Computed values

Rh₇In (space group #225) was studied in DFT (r2SCAN), where its 4d orbital population per Rh atom (occupied states) equals 8.2, its rhodium 4d band centre (filled states only, Fermi level at zero) equals -2.76 eV, its 5s orbital population per In atom (occupied states) equals 1.0, its indium 5s band centre (filled states only, Fermi level at zero) equals -7.33 eV, its 5p orbital population per In atom (occupied states) equals 2.1 and its indium 5p band centre (filled states only, Fermi level at zero) equals -3.97 eV.
Li₂BeGeS₄ (space group #82) was studied in DFT (r2SCAN), where its 4s orbital population per Ge atom (occupied states) equals 1.2, its occupied Ge 4s band centre relative to the VBM equals -9.40 eV, its 4p orbital population per Ge atom (occupied states) equals 2.2, its 3p orbital population per S atom (occupied states) equals 4.8 and its occupied S 3p band centre relative to the VBM equals -1.91 eV.
K₂SrPbF₈ (space group #10) was studied in DFT (r2SCAN), where its 2p orbital population per F atom (occupied states) equals 5.7 and its occupied F 2p band centre relative to the VBM equals -1.75 eV.
C4H16Cd2O15S (space group C2/c) was studied in r2SCAN+rVV10, where its 4d orbital population per Cd atom (occupied states) equals 10, its occupied Cd 4d band centre relative to the VBM equals -5.61 eV, its 1s orbital population per H atom (occupied states) equals 0.4, its occupied H 1s band centre relative to the VBM equals -6.00 eV, its 2p orbital population per C atom (occupied states) equals 2.2 and its occupied C 2p band centre relative to the VBM equals -5.02 eV.